With DFT-HSE06, we obtain for near-interfacial H_i defect in an a-HfO2/a-SiO2 stack (d = 2.5 Å from interface 2 into a-SiO2, bonding: 1 O (q = +1), 1 Si (q = -1)) (remark: one site in one model; includes a wider rearrangement of the stack; not converged with the cell's size; this method missed its lab check) a Fermi level above the amorphous HfO2 VBM at which charge states +1 and -1 have equal formation energy of 3.68 eV, an E_CBM(a-HfO2) − ε(+1/-1) of 1.88 eV, a Fermi level above the amorphous SiO2 VBM at which charge states +1 and -1 have equal formation energy of 4.17 eV and an E_CBM(a-SiO2) − ε(+1/-1) of 3.30 eV.
Calculations on oxygen vacancy near the HfO2/Si(001) interface (4.2 Å inside the a-HfO2 layer, measured from interface 2 at the lower Si (001) face, site with 3 Hf neighbours) with DFT-HSE06 (remark: one site in one model; one charge is only metastable; the defect moves or rebonds away from this site; not converged with the cell's size; a lower structure may be missing; this method missed its lab check) yield a Fermi level above the amorphous HfO2 VBM at which charge states +2 and 0 have equal formation energy of 4.32 eV and an E_CBM(a-HfO2) − ε(+2/0) of 1.23 eV.
Calculations on near-interfacial H_i defect in an a-HfO2/a-Al2O3 stack (d = 2.3 Å from interface 2 into a-HfO2, bonding: 1 O (q = +1), 2 Hf (q = -1)) with TASK (remark: one site in one model; its depth differs with its charge; the same calculation in HSE06 missed its lab check) yield a Fermi level above the amorphous HfO2 VBM at which charge states +1 and -1 have equal formation energy of 3.17 eV.
Calculations on an O vacancy near the interface of amorphous HfO2 on amorphous InGaZnO4 (5.2 Å into the amorphous InGaZnO4 from interface 2, at a site bonded to 1 Ga + 2 In) with DFT-HSE06 (remark: one site in one model; one charge is only metastable; the glass itself may hold the carrier; includes a wider rearrangement of the stack; not converged with the cell's size; a lower structure may be missing; this method missed its lab check) yield a Fermi level above the amorphous HfO2 VBM at which charge states +2 and 0 have equal formation energy of 2.18 eV and an E_CBM(a-HfO2) − ε(+2/0) of 3.38 eV.